DFT results

[DFT-r2SCAN] orthorhombic ZrHf3O8 (space group Cmmm), 10 GPa: lattice constant a = 7.058 Å, lattice constant b = 9.982 Å, lattice constant c = 3.529 Å, density = 10.08 g/cm³, mean distance to the nearest neighbour = 2.156 Å, shortest distance from Hf to its first shell of neighbours = 2.152 Å
[DFT-PBE] hexagonal GaIn2As3 (space group P63mc): lattice constant a = 4.263 Å, lattice constant c = 21.12 Å, density = 5.237 g/cm³, mean distance to the nearest neighbour = 2.586 Å, shortest distance from As to its first shell of neighbours = 2.504 Å, longest distance from As to its first shell of neighbours = 2.687 Å